Q: What does r2SCAN on HSE06 geometries give for Cd on In's site next to Cd on In's site in zinc-blende InP [F-43m] (charge -1, spin 1/2, about C2v symmetry, nucleus: In with 4 P at 2.55 to 2.56 Å, 10.54 Å from the atom with the most spin, mean of 2 alike) (remark: probably depends on the cell's size)?
A: The ∫(ρ↑ − ρ↓) dV over the atom's Voronoi cell is 0.002 electrons.